Q: What does transition-state theory on HSE06-D3(BJ)//r2SCAN+rVV10 give for (1-ethyl-1,4-cyclohexadiene)(ethylbenzene)ruthenium adsorbed on a full inhibitor layer of acetic acid (bound by AcOH + NH2* → C2H3O2* + NH3; 4.3 per nm²), less one molecule per cell, on amorphous Si$_3$N$_4$ with 4.3×10¹⁴ cm⁻² NH$_2$ and 4.3×10¹⁴ cm⁻² NH (1.16 nm² supercell) (remark: not checked against measurements; crowded by its periodic images; one patch of a glass that a learned potential made; the slab has a lower form; with estimated vibrations)?
A: The Arrhenius activation energy of molecular desorption (250 °C) is 0.89 eV, the log10 of the rate constant of molecular desorption in s⁻¹ (150 °C) is 8.4, the log10 of the rate constant of molecular desorption in s⁻¹ (250 °C) is 10.5 and the log10 of the rate constant of molecular desorption in s⁻¹ (350 °C) is 11.8.

Task: estimate the r2SCAN+rVV10 result for the etch step (*O)SiF3 + HF(g) → *OH + SiF4(g) (HF breaking the last Si-O back bond, with a neighbouring group of the surface as the proton's relay; once the site has reacted with 1 HF) on OH-terminated a-SiO$_2$, 4.1 OH/nm² (initial first coordination shell of one Si: F at 1.56, 1.57, 1.57 Å and O at 1.59 Å, in-plane cell area 1.45 nm²) (remark: one patch of a glass that a learned potential made; one site of one small amorphous model; the surface is metastable, as it has a lower form).
Answer: length of the new O-H bond in the product (shorter of two) 0.96 Å and length of the new O-H bond in the product (longer of two) 0.96 Å